Computed values

r2SCAN molecular dynamics gives the recoil ejection of SiBr3 from the surface of bare buckled-dimer Si(100)-p(2×2) + Br (10.2 nm⁻²) (kick along the outward normal to the group SiBr3 as a whole, which has 1 Si-Si bond to the surface and whose Si lies 1.15 Å below the highest atom, 1.18 nm² cell at 0 K, one trajectory after a recoil of 2.69 eV) a force on the SiBr3 group directed back towards the surface at 39.58 fs of 1.62 eV/Å, a force on the SiBr3 group directed back towards the surface at 83.3 fs of 1.82 eV/Å and a force on the SiBr3 group directed back towards the surface at 150.87 fs of 1.33 eV/Å.